| formula | space group | method | volume [Å³/atom] |
|---|---|---|---|
| trigonal RuTi2O6 | No. 149 | r2SCAN meta-GGA | 10.3 |
| orthorhombic Co3Ni5 | No. 25 | r2SCAN meta-GGA | 10.6 |